formula & case & method & remark & average Al nearest-neighbor distance [angstrom] & smallest interatomic separation between Al and its nearest neighbors (NN) [angstrom] & max. Al NN distance [angstrom] & Al off-center displacement [angstrom] & average first-nearest-neighbor (1NN) distance at the host site prior to substitution [angstrom] \\
\hline
wurtzite CdSe (P63mc) with Al on 1.39% of the Cd sites (2.4×10²⁰ cm⁻³) & periodic array of neutral dopants, at the undoped r2SCAN+rVV10 lattice, site symmetry 3m & r2SCAN meta-GGA & not checked against measurements & 2.422 & 2.421 & 2.424 & 0.00 & 2.642 \\